1. ordered W$_{0.25}$Mo$_{0.75}$S$_{1.5}$Se$_{0.5}$ (space group Pmm2), Br-for-Se substitution, sublattice concentration 1/4: r2SCAN+D3(BJ) (remark: doubtful: the moment doesn't fit the electron count, so bands are partly filled on this k-mesh) net magnetic moment of the simulation cell (spin only) 0.567 μB, maximum local spin moment 0.179 μB
2. (10$\bar{1}$1)-oriented AuCu$_{4}$ surface (space group R$\bar{3}$m), 6.9 Å thick film: r2SCAN+rVV10 electron work function 4.68 eV
3. Mg$_{2}$HgS$_{2}$Se (space group P3m1), Sb-for-Se substitution, sublattice concentration 1/4: RPBE (remark: doubtful: the moment doesn't fit the electron count, so bands are partly filled on this k-mesh) net magnetic moment of the simulation cell (spin only) 0.555 μB, maximum local spin moment 0.217 μB
4. (100)-oriented ordered InP$_{0.8}$As$_{0.2}$ surface (space group I$\bar{4}$m2), 6.4 Å thick film: GGA-PBE average nearest-neighbor distance 2.577 angstrom, film thickness measured between the outermost atomic centers 4.887 angstrom, shortest interatomic distance 2.547 angstrom